MgLa₂SiO₆ in I4/m, No. 87 by r2SCAN → mh* (harmonic average over directions) 1.518 mₑ
PdSeO3 in C2/m, sheet, 3 layers by MS0 → mh* (harmonic average over directions) 1.789 mₑ
KAgF6 in R-3m by PBEsol → mh* (harmonic average over directions) 4.095 mₑ, GH 6.73 GPa, Young's modulus E in the Hill approximation 17.90 GPa, stiffness matrix element C11 27.41 GPa, stiffness matrix element C12 13.87 GPa
BaCaCdPAs in Cmc2₁, No. 36 by MS0 → mh* (harmonic average over directions) 0.351 mₑ